r²SCAN predicts that Ba3Zn [Pnma] has an atomic volume of 50.6 A^3/atom.
r²SCAN gives MnPd8Al2 [C2/m] a magnetic moment per atom of 0.00 μB per atom.
r²SCAN predicts that Eu2Co2O2SeS [P3m1] has a D(EF) of 0.36 per eV per atom.
r²SCAN+U+rVV10 gives Cs2CaMnBr6 [P-3m1] an avg. Bader vol. (Cs) of 40.0 Å^3, an avg. Bader vol. (Ca) of 13.0 Å^3, an avg. Bader vol. (Mn) of 12.2 Å^3 and an avg. Bader vol. (Br) of 39.2 Å^3.
HSE predicts that Ce3AmZr4O14 [R-3m] has a calculated band gap Eg of 2.49 eV.
r²SCAN gives SrPt2InSn [P21/m] an ε′(633 nm) of -11 and an ε″(633 nm) of 16.
r²SCAN gives Zr4MnGa3 [Pmm2] a formation energy per atom of -0.53 eV per atom.
r²SCAN gives Pt2Ag2Au5 [P-1] a number of 5d electrons per platinum atom in filled states of 9.2, a centroid of the occupied Pt 5d PDOS (EF = 0) of -2.56 eV, a number of 4d electrons per silver atom in filled states of 9.9, a centroid of the occupied Ag 4d PDOS (EF = 0) of -4.58 eV, a number of 5d electrons per gold atom in filled states of 9.8 and a centroid of the occupied Au 5d PDOS (EF = 0) of -4.33 eV.
r²SCAN gives Gd3NbO7 [Pc] a formation energy per atom of -3.44 eV per atom.
r²SCAN predicts that Ti4SnC3 [P63/mmc] has a dNN(Ti–C) of 2.08 angstrom and a dNN(Ti–Sn) of 2.96 angstrom.
r²SCAN+U+rVV10 predicts that Fe2PdI8 [C2/m] has a ΔE to next VB (same spin) of 0.00 eV.
r²SCAN gives Ni4RuGa5 [P4/mmm] a C_abs/V of a small sphere in water (400–700 nm) of 21 μm²/μm³ and a C_abs/V of a small sphere in water (700–1350 nm) of 7.8 μm²/μm³.
r²SCAN predicts that YAu5 [F-43m] has a minimum Au–Au interatomic distance of 2.74 angstrom and a dNN(Y–Au) of 3.22 angstrom.
r²SCAN predicts that Er4Si2O7S3 [I41/amd] has an avg. Bader vol. (Er) of 13.3 Å^3, an avg. Bader vol. (Si) of 2.7 Å^3, an avg. Bader vol. (O) of 12.8 Å^3 and an avg. Bader vol. (S) of 25.7 Å^3.
r²SCAN predicts that YHfZr2P4 [P2/m] has a shear modulus of elasticity of 78.5 GPa, a Young's modulus of 196 GPa, a lateral contraction ratio ν of 0.25, a density ρ of 6.19 g cm⁻³, a bulk modulus −V(∂P/∂V) of 129 GPa and an elastic anisotropy index Aᵁ of 1.2.
r²SCAN gives NbW3Mo6 [P21/m] a N(EF) with SOC of 0.50 per eV per atom.